Calculated properties

IrSnTe4 (space group P2/m) by r²SCAN+D3(BJ)-ATM -> volume 27.3 Å³/atom
ordered Sn0.25Ge0.75Se0.75Te0.25 (space group Pm), +3.38% shear strain between [010] and [100] by DFT (LDA) -> energy relative to the unstrained cell 3.592 meV/atom, shear stress 1.424 GPa
AgCaFTe (space group P4/nmm), +1% uniaxial strain along [001], other dimensions held by DFT-HSE06 (remark: doubtful) -> hole mass (harmonic mean over directions) 0.615 m_e
Fe7Pd (space group I4/mmm) by DFT-PBEsol -> density of states within about 0.2 eV of the Fermi level 0.894 states/eV per atom, spin polarisation near the Fermi level -20.06 %, shear modulus (Hill average) 80.64 GPa, Young's modulus (Hill average) 210.0 GPa, elastic constant C11 291.9 GPa, elastic constant C12 84.39 GPa